First-principles data

Formula & Symmetry & Case & Method & Remark & Result \\
\hline
Ga3Al2InSb6 & Cm & - & GGA-PBEsol & doubtful: the cells may differ in a second way, such as a distortion that only some of them made, so their differences needn't come from the stated change & N(E) within ~0.4 eV of E$_{F}$ 0.398 states/eV per atom \\
WMo$_{2}$ & P$\bar{3}$m1, no. 164 & niobium substitutional on tungsten, under +1.2% of biaxial strain in the (0001) plane ({111} on the underlying cubic axes), 11.1% Nb & vdW-DF-cx & - & N(E) within ~0.4 eV of E$_{F}$ 0.600 states/eV per atom \\
TaNbVN$_{3}$ & Amm2, no. 38 & - & r²SCAN & - & N(E) within ~0.4 eV of E$_{F}$ 0.127 states/eV per atom \\
HfZrN2 & P4/nmm & Cl substituting for N (next to 5 Hf and 1 Zr), 1 in 16 & GGA-PBE & - & N(E) within ~0.4 eV of E$_{F}$ 0.341 states/eV per atom \\
Ti$_{3}$NbSi$_{8}$ & Cm, no. 8 & hafnium substitutional on titanium (site 1 of 2), 1 in 6 & SCAN & - & N(E) within ~0.4 eV of E$_{F}$ 0.323 states/eV per atom \\
TaNbWP$_{3}$ & P3m1, no. 156 & lead substitutional on tantalum, 1 in 4 & optB86b-vdW & - & N(E) within ~0.4 eV of E$_{F}$ 0.444 states/eV per atom \\
AlCu & P4/mmm, no. 123 & - & GGA-PBE & - & N(E) within ~0.4 eV of E$_{F}$ 0.325 states/eV per atom; unscreened plasma energy averaged over polarisation directions 8.478 eV; ab-plane unscreened plasma frequency 7.853 eV; ω$_{p}$ ∥ c 9.606 eV; orientation-averaged ρλ product 7.560 10⁻¹⁶ Ω m²; resistivity–mean free path product in the basal plane 8.748 10⁻¹⁶ Ω m² \\
Nb$_{2}$W$_{3}$C$_{2}$N$_{3}$ & P3m1, no. 156 & - & MS2 & - & N(E) within ~0.4 eV of E$_{F}$ 0.267 states/eV per atom \\